First-principles data

formula	space group	system	theory	result
V₂Si₂O₉	Pmn2₁	-	r2SCAN meta-GGA	density 2.05 g/cm³; cohesive energy 6.08 eV/atom
NdInTe₃	Cmcm	-	r2SCAN meta-GGA	formation energy -1.0 eV/atom
BeGa₂Se₄	I4̄	(100)-oriented surface	r2SCAN meta-GGA	semilocal ionisation energy 6.59 eV; semilocal electron affinity 4.25 eV
KPtBr₃	P2₁/c	substitutional Se impurity at the Br site	r2SCAN+rVV10, against HSE06's band edges	defect's donor level, below the conduction-band bottom 1.96 eV; defect's acceptor level, above the valence-band top 2.10 eV; defect's deepest level, from the nearer band edge 0.81 eV
sulvanite-type copper tantalum telluride	-	-	the study of doping limits (r2SCAN+rVV10, against HSE06's band edges)	p-type doping limit above the valence-band top -0.27 eV; n-type doping limit below the conduction-band bottom 0.24 eV
In displaced from its lattice site in AlAs	-	-	VASP (LDA)	displacement threshold 11.1 eV; least electron energy that displaces 414 keV; energy of the Frenkel pair 5.32 eV; pair's relaxation volume -5.37 Å³
RbAcMo₂O₈	I4̄	-	DFT (PBEsol)	computed least direct gap 3.67 eV
Mg₄PdPt₄	I4/mmm	-	r2SCAN meta-GGA	formation energy -0.8 eV/atom